HSE06 predicts that monoclinic NiB48As8 [Cm] has a calculated band gap Eg of 2.1 eV.

the study of a defect in HSE06 (with r2SCAN's lattice and size correction) predicts that interstitial H in Be2C [Fm-3m] has a donor level below the CBM (HSE06) of 0.44 eV, a HSE06 acceptor ionisation energy of the defect, measured from the top of the valence band of 1.48 eV, a HSE06-calculated depth ΔE of the deepest defect level from the closer of Ec and Ev of 0.44 eV and a H⁺ interstitial formation energy at the valence band edge with respect to gas-phase H2 (HSE06 hybrid functional) of 2.18 eV.

HSE06+D3 predicts that triclinic phosphorus trioxide [P-1] has a calculated band gap Eg of 1.8 eV.

r2SCAN+rVV10 gives monoclinic Hg2ScIn3Sn2S12 [C2/m] a net magnetic moment μ of 0.0 Bohr magnetons per atom.

When NbAs (tetragonal, I41md) is measured, the density is 7.93 g/cm³. r2SCAN gives NbAs [P-6m2] a D_calc of 7.92 g/cm3, a decomposition energy ΔEd (compound minus competing phases) of 6 meV per atom, a cohesive energy per atom of 5.44 eV/atom and a total density of states (TDOS) at EF of 0.18 per eV per atom.

r2SCAN+rVV10 gives Li4Ca3Si2N6 [C2/c] a volume per atom of 11 Å³ per atom.

r2SCAN+rVV10 gives the (100) surface of tetragonal RbCd2AlTe4 [I-42m] an ionization potential (IP) of 5.5 eV.

r2SCAN+rVV10 predicts that orthorhombic Li6MgTe4 [Cmcm] (gap: HSE06, wavelength: 589, thickness: 500) has a calculated Kane energy EP of the lowest direct interband transition of 0.14 eV.